{"formula": "S3 Se1 Zn4", "sg": "#215", "xc": "DD-r2SCANH with spin-orbit coupling", "excess of the least direct gap over the band gap by DD-r2SCANH [eV]": 0.00}